Computed values

Formula; Symmetry; Theory; Result
CaVSnO5; #15; r2SCAN; calculated k-mesh bandgap (can be wider than the actual bandgap, values under 0.1 eV given as 0) 0.26 eV
ZrTiSi4; Amm2; PBE; "lattice parameter a 3.628 Å; cell parameter along the b axis 3.623 Å; unit-cell edge length c 14.23 Å; calculated density 4.464 g/cm^3; nearest-neighbor distance averaged over all atoms 2.544 Å; minimum first-shell distance around Ti 2.622 Å"
Mn5Ga3; P63/mcm; AM05; net magnetic moment μ 1.74 μB per atom
RuPtS4; #65; PBEsol; heat of formation -0.22 eV/atom